PBEsol run on RhSi (space group P213), Rh vacancy (remark: the same calculation in r2SCAN missed its lab check on diffusion in compounds) finished: effective formation energy (stoichiometric crystal at 300 °C) = 1.32 eV
PBEsol run on Al adatom on Al-terminated D023 Al3Zr(110), ideal bulk truncation, energetically most favorable termination (remark: not checked against measurements) finished: effective formation energy (against the bulk, stoichiometric crystal at 300 °C) = 0.29 eV